According to ωB97M-V without VV10//ωB97X-D3(BJ), gaseous CrCp(CO)(NO) (name: carbonyl(cyclopentadienyl)(nitrosyl)chromium) (remark: not checked against measurements; spin-contaminated) has an average static electronic dipole polarizability of 17.4 Å^3.